With PBE+D3(BJ), we obtain for a sheet of HfZrVSe6 [P3m1] (1 layer) a cleavage energy of 0.4 J/m².